First-principles data

orthorhombic NiCu3O6 in Cmmm, No. 65, cadmium-on-copper substitution (site 1 of 2), substituted fraction x = 1/9
functional: DFT-PBEsol
density of states N(E) averaged over approximately EF ± 0.4 eV: 0.744 states/eV per atom
spin polarisation near the Fermi level: -7.75 %
M_tot per cell: 3.065 μ_B
max. atomic spin moment ms: 0.446 μ_B

monoclinic ordered La2Br2.5Cl0.5 in C2/m, No. 12, neutral lanthanum monovacancy (next to 4 Br and 2 Cl), calculated in a cell of 30 atoms
functional: DFT-PBEsol
density of states N(E) averaged over approximately EF ± 0.4 eV: 0.516 states/eV per atom

Pd12Ag3Ge in P4/mmm, neutral Ge-on-Ag antisite (site 2 of 2), 32-atom cell
functional: DFT-PBEsol
density of states N(E) averaged over approximately EF ± 0.4 eV: 0.827 states/eV per atom

cubic Pt7Al in Fm-3m, No. 225, mercury-on-aluminum substitution, substituted fraction x = 1/4
functional: BEEF-vdW
density of states N(E) averaged over approximately EF ± 0.4 eV: 1.062 states/eV per atom

tetragonal MgTi2Pd9 in P4/mmm, No. 123, neutral titanium monovacancy, calculated in a cell of 48 atoms
functional: DFT-HSE06
density of states N(E) averaged over approximately EF ± 0.4 eV: 0.528 states/eV per atom

Ge3Si in R-3, neutral Ge interstitial, 64-atom cell
functional: DFT (LDA)
remark: doubtful: the cell, or its vacuum, may be too small for this result
density of states N(E) averaged over approximately EF ± 0.4 eV: 0.258 states/eV per atom

Mg2YSnN in P4/mmm, neutral C interstitial, 30-atom cell
functional: TM
density of states N(E) averaged over approximately EF ± 0.4 eV: 0.118 states/eV per atom

trigonal TaMo2Se2Te4 in P3m1, No. 156, neutral molybdenum on the tantalum site, calculated in a cell of 36 atoms
functional: optB88-vdW
density of states N(E) averaged over approximately EF ± 0.4 eV: 0.527 states/eV per atom